Calculated properties

We ran GGA-PBEsol on Y2LuScS6 in C2/m and found that its harmonic mean of the directional hole effective masses is 0.630 m_e.

We ran optB88-vdW on monoclinic C₈H₃₂B₆CrO₂ in P2₁/c, #14 (at 6 GPa) (remark: not the ground state; doubtful: the run may have ended in a false, metastable or unconverged electronic or spin state) and found that its harmonic mean of the directional hole effective masses is 7.833 m_e and its largest single-site spin moment (m_max) is 1.786 Bohr magnetons.

When fcc Ar in Fm-3m, #225 is calculated with GLLB-SC (remark: doubtful: the result may owe much to the strain of another method's geometry), the harmonic mean of the directional hole effective masses is 3.506 m_e.

We ran HSE on PbIn2SnO6 in R-3 (remark: doubtful) and found that its harmonic mean of the directional hole effective masses is 1.476 m_e.

We ran GGA-PBEsol on Cs2Hg2Br2I3Cl in Pm (+0.8% uniaxial strain along [001]) (remark: doubtful) and found that its harmonic mean of the directional hole effective masses is 2.007 m_e.

We ran r²SCAN on monoclinic V₂CaO₆ in C2/m, #12 (-1% uniaxial strain along [010]) (remark: doubtful) and found that its harmonic mean of the directional hole effective masses is 3.546 m_e.

When orthorhombic HfO₂ in Pmn2₁, #31 (+3.38% shear strain between [100] and [010]) is calculated with MVS (remark: doubtful), the harmonic mean of the directional hole effective masses is 3.020 m_e.

We ran mBJ on monoclinic Bi₂Si₂O₇ in C2/m, #12 (-0.5% biaxial strain in the (001) plane) and found that its harmonic mean of the directional hole effective masses is 1.043 m_e.

When SrPbLa2CoTe2O12 in R3 is calculated with r²SCAN (remark: doubtful), the harmonic mean of the directional hole effective masses is 7.755 m_e.

As measured, TiO2 (anatase, I41/amd) has a hole mass of 0.8 m_e. We ran HSE on hexagonal TiO₂ in P6₂22, #180 (remark: doubtful) and found that its harmonic mean of the directional hole effective masses is 1.649 m_e.

When monoclinic C₇H₅As in Pc, #7 is calculated with DFT-LDA (remark: doubtful), the harmonic mean of the directional hole effective masses is 2.277 m_e.

When orthorhombic ordered AlP₀.₅As₀.₅ in Pmn2₁, #31 (+2.4% uniaxial strain along [010], other dimensions held) is calculated with OFR2, the harmonic mean of the directional hole effective masses is 0.386 m_e.

When M-type TaLuO₄ in C2/c, #15 (+1% biaxial strain in the (001) plane) is calculated with r²SCAN, the harmonic mean of the directional hole effective masses is 1.829 m_e, the ΔE vs. the undeformed cell is 1.395 meV/atom and the average in-plane normal stress (+ tensile, − compressive) is 2.446 GPa.

We ran mBJ on tetragonal ZrGeO₄ in I4₁/a, #88 (remark: doubtful) and found that its harmonic mean of the directional hole effective masses is 1.748 m_e.

When CsTlVF2Br4 in I-4m2 is calculated with r²SCAN (remark: doubtful), the harmonic mean of the directional hole effective masses is 1.314 m_e.

We ran DFT-LDA on tetragonal ordered CdSe₀.₅Te₀.₅ in P-4m2, #115 (+2% uniaxial strain along [100]) and found that its harmonic mean of the directional hole effective masses is 0.110 m_e, its ΔE vs. the undeformed cell is 1.660 meV/atom and its uniaxial stress σ (positive in tension) is 0.879 GPa.

When trigonal ordered Na₀.₅Li₀.₅NbSe₂ in P-3m1, #164 is calculated with mBEEF, the harmonic mean of the directional hole effective masses is 0.685 m_e.

When Ga2Si2O7 in C2/m (-1.2% uniaxial strain along [001]) is calculated with TASK, the harmonic mean of the directional hole effective masses is 1.751 m_e.

We ran r²SCAN on W3MoO12 in I4mm (at 9 GPa) (remark: doubtful) and found that its harmonic mean of the directional hole effective masses is 1.581 m_e.

We ran r2SCAN+D4 on triclinic C₈H₆F₄ in P-1, #2 (remark: doubtful) and found that its harmonic mean of the directional hole effective masses is 5.530 m_e.

We ran GGA-PBEsol on LaSc3O6 in Imm2 (+1% biaxial strain in the (010) plane) and found that its harmonic mean of the directional hole effective masses is 1.078 m_e, its ΔE vs. the undeformed cell is 2.330 meV/atom and its average in-plane normal stress (+ tensile, − compressive) is 3.248 GPa.

When tetragonal Sc₂Sr₂O₅ in P4/mmm, #123 (-2% uniaxial strain along [100]) is calculated with SCAN+rVV10 (remark: doubtful), the harmonic mean of the directional hole effective masses is 1.165 m_e.

When cubic HgSrKSb in P-43m, #215 is calculated with TASK, the harmonic mean of the directional hole effective masses is 0.412 m_e.

When rhombohedral ScY₃O₆ in R3, #146 is calculated with r2SCAN+D3(BJ)-ATM (remark: doubtful), the harmonic mean of the directional hole effective masses is 2.511 m_e.